## Sc4TiMnPt6 in P-3m1
PET-OMat-S (machine-learned potential) results
lowest optical phonon at the zone centre (negative if imaginary): 21.86 cm⁻¹

## Sc4TiTe3 in Pm-3m
PBEsol results
lowest optical phonon at the zone centre (negative if imaginary): -129.7 cm⁻¹